Computed values

clean ruthenium (0001) versus OH-terminated amorphous SiO2 (4.1 OH/nm²), initial uptake of bis(cyclopentadienyl)ruthenium after the inhibitor acetic acid (100 Pa; a full layer wherever it stays), precursor gas at 10 Pa
functional: transition-state theory on r2SCAN+rVV10 (no better than guessing on published processes)
remark: this method missed its lab check on sticking probabilities; first steps on ideal surfaces, not a film's selectivity; one patch of a glass that a learned potential made; the slab has a lower form; this approach missed its lab check on selectivity; uptake on Ru(0001) may be too low; uptake on SiO2 may be too high
log10 of the relative uptake rate on Ru(0001) versus SiO2 at 150 °C: -35.5
log10 of the relative uptake rate on Ru(0001) versus SiO2 at 250 °C: -28.6